KNaCdTe2 (potassium sodium cadmium telluride) (I-4m2, #119); vdW-DF3-opt1; electron band mass: 0.14 mₑ
Al2 B2 In1 N5 (Imm2, #44); PBEsol; electron band mass: 0.46 mₑ
Ir-Au compound Ir2Au (I4/mmm, #139), constrained to the Ir2Pt lattice; WC; density of states within about 0.2 eV of the Fermi energy: 1.020 states/eV per atom; average vF: 4.082 10⁵ m/s
Li2 Na4 P1 Sb1 (Amm2, #38); MS1; electron band mass: 0.17 mₑ
TiPt3S6Te2 (P3m1); HSE06+D3(BJ); volume: 19.0 A^3/atom
Cd1 Hg1 S3 Se1 Zn2 (Pm, #6), (001) biaxial strain, ε = -2.4%; Stillinger-Weber (force field); volume: 22.5 A^3/atom
Ba2 Mn1 O6 Te1 (Fm-3m, #225), +1.5% (001) biaxial strain, out-of-plane dimension fixed; MACE-MPA-0 (machine-learned potential) (remark: not the ground state); E_strained − E_unstrained: 4.731 meV/atom; average in-plane normal stress (+ tensile, − compressive): 3.299 GPa
V-W compound V2W (I4/mmm, #139); PET-OMat-S (machine-learned potential); G_VRH: 41.16 GPa; isotropic Young's modulus in the Voigt–Reuss–Hill (VRH) scheme: 115.8 GPa; C11: 299.8 GPa; C12: 156.6 GPa; C13: 160.3 GPa; C33: 302.9 GPa